bare (100) face of Si with tilted dimers in p(2×2) periodicity, one impact of a neutral 25 eV Ne atom, normal impact, in-plane distance from the aim point 1.79 Å for outermost-layer Si and 0.84 Å for Si at depth 1.4 Å, sample at 0 K, depths referenced to the topmost host atom, negative outward; r2SCAN molecular dynamics (remark: one trajectory, not a mean); E_k(slab) after 208.4 fs: 5.68 eV; E_k(slab) after 544.4 fs: 6.27 eV
amorphous SiO2 with 2.1 OSiMe3 and 2.1 OH per nm², one impact of a neutral 25 eV Ar atom, incident along the normal, aimed at a point 0.1 Å from the highest Si atom, on a line that passes 1.55 Å from H 1.8 Å above the top and 1.67 Å from H 1.9 Å above the top, slab at 0 K, depths below the host's highest atom, negative above it; r2SCAN molecular dynamics (remark: the total energy wasn't well conserved; one trajectory, not a mean; a learned potential made the glass); E_k(slab) after 49.1 fs: 12.65 eV; E_k(slab) after 72.6 fs: 11.57 eV; E_k(slab) after 94.1 fs: 11.92 eV; E_k(slab) after 115.6 fs: 9.77 eV; E_k(slab) after 156.4 fs: 7.95 eV; E_k(slab) after 400.2 fs: 5.75 eV